Calculated properties

hydrolytic cleavage of the germanium–silicon bond of the SiGe model compound GeH(OH)₂-SiH₃ facilitated by aqueous H₃PO₄, 3 extra explicit H2O, [etchant] = 1 M, direct route, no adduct
functional: PBE0-D3(BJ)/SMD//B3LYP-D4
remark: this method missed its lab check; the change with temperature is unreliable; ωB97M-V's barriers for Ge and SiGe are far above those from measured etch rates
common logarithm of the transition-state theory (TST) rate per bond per second in 1 molar etchant at 80 °C: -11.3
common logarithm of the transition-state theory (TST) rate per bond per second in 1 molar etchant at 160 °C: -8.8

aqueous-phase Si–Br bond breaking induced by the HF₂⁻ ion in Si(SiH₃)₃–Br (model cluster for halogen-etched silicon), etchant at 1 mol/L, no additional explicit waters, associative path
functional: PBE0-D3(BJ)/SMD//B3LYP-D4
remark: this method missed its lab check; the change with temperature is unreliable; rough, as its top isn't a saddle; with so few waters the barrier may be far off
common logarithm of the transition-state theory (TST) rate per bond per second in 1 molar etchant at 80 °C: 7.2